F4 Fe1 Rb2 [#139] was studied in r²SCAN+U, where its DOS effective mass md* of the conduction band equals 0.51 mₑ, its electron effective density of states (Nc) at 300 K equals 9e+18 per cm³, its E(next same-spin CB) − E(lowest CB) equals 0.48 eV, its hole density-of-states effective mass equals 23 mₑ, its effective density of states in the valence band at 300 K equals 2.8e+21 per cm³ and its energy separation to the next valence band of the same spin equals 1.84 eV.